Calculated properties

At the r²SCAN+D3(BJ)-ATM+SOC level, neutral Se on the Te site (site 1 of 2) in InGa3TeSe3 [P1] (pure-element reservoirs, 32-atom supercell) (remark: doubtful: it includes the strain energy of another functional's geometry) shows an energy of formation of -0.54 eV. At the DFT-PBEsol level, a neutral Ge vacancy in YRu2GeP [I4mm] (pure-element reservoirs, 25-atom supercell) shows an energy of formation of 3.93 eV. According to r²SCAN+rVV10, the neutral O interstitial in AuAg14Bi [Amm2] (pure-element reservoirs, 32-atom supercell) has an energy of formation of -0.01 eV. At the MACE-MPA-0+D3(BJ) (machine-learned potential) level, a neutral Cu vacancy (site 3 of 3) in TiCu3O4 [P2/m] (pure-element reservoirs, 32-atom supercell) shows an energy of formation of 0.14 eV. At the SevenNet-0 (machine-learned potential) level, a neutral P vacancy (site 2 of 3) in In2PSb [Pm] (pure-element reservoirs, 24-atom supercell) shows an energy of formation of 1.46 eV. At the MS1 level, a neutral Ga interstitial in SrGa2B2O7 [Cmcm] (48-atom cell, from the pure elements) (remark: doubtful: it includes the strain energy of another functional's geometry) shows an energy of formation of 5.08 eV. According to PET-OMat-S+D3(BJ) (machine-learned potential), a neutral S vacancy (site 1 of 2) in Zr3S4Se2 [P-3m1] (pure-element reservoirs, 36-atom supercell) has an energy of formation of 3.69 eV. According to hybrid DFT (HSE06), neutral Ag on the Mg site (12-fold site) in BaMg6Ag4 [P-6m2] (pure-element reservoirs, 33-atom supercell) (remark: doubtful: it includes the strain energy of another functional's geometry) has an energy of formation of 0.10 eV. According to vdW-DF2, a neutral Zn vacancy in ZnCr2Te4 [Fd-3m] (pure-element reservoirs, 28-atom supercell) (remark: doubtful: it includes the strain energy of another functional's geometry) has an energy of formation of 0.47 eV. According to MACE-MPA-0 (machine-learned potential), the neutral C interstitial in AlSnS2 [R-3m] (pure-element reservoirs, 28-atom supercell) has an energy of formation of 3.34 eV. According to r²SCAN+D3(BJ)-ATM, a neutral B vacancy in Mg2Pt6B [Fm-3m] (pure-element reservoirs, 36-atom supercell) has an energy of formation of 1.76 eV. At the hybrid DFT (HSE06) level, a neutral Tl vacancy (next to 5 K, 1 Na and 6 Tl) in K8Na3Tl13 [R-3m] (pure-element reservoirs, 24-atom supercell) (remark: doubtful: it includes the strain energy of another functional's geometry) shows an energy of formation of 1.00 eV. At the PET-OMAD-S (machine-learned potential) level, a neutral Pd vacancy (next to 8 Pd and 4 Zr) in LaZrPd6 [P4/mmm] (32-atom cell, from the pure elements) shows an energy of formation of 2.31 eV. According to hybrid DFT (HSE06), the neutral O interstitial in TaMo [P4/nmm] (32-atom simulation cell, Ta-rich chemical potentials) (remark: doubtful: it includes the strain energy of another functional's geometry) has an energy of formation of -1.76 eV. At the PET-OMAD-S+D3(BJ) (machine-learned potential) level, a neutral Te vacancy (site 1 of 2) in Sb4Te2Se [C2/m] (pure-element reservoirs, 42-atom supercell) shows an energy of formation of 1.57 eV. According to optB86b-vdW, a neutral Ta vacancy in TaBSe [R-3m] (pure-element reservoirs, 24-atom supercell) (remark: doubtful: it includes the strain energy of another functional's geometry) has an energy of formation of 4.55 eV.